unsupported 6-cation-layer Hf$_{0.5}$Zr$_{0.5}$O$_2$ (101) slab cleaved from the tetragonal P42/nmc phase, indexed on a 3.6 × 3.6 × 5.2 Å cell, Hf and Zr in alternate planes, bare, doped with 2 Sc for Hf and 1 O vacancy per 45 Å² cell, dopants in the middle layers / r2SCAN on r2SCAN+rVV10 geometries (remark: not checked against measurements; the doped film is only metastable; includes a rearrangement of a face) / energy of solution of Sc from cubic bixbyite Sc$_2$O$_3$, releasing monoclinic HfO$_2$: 0.329 eV per Sc / size of the change in the vacuum-level discontinuity caused by doping: 0.35 eV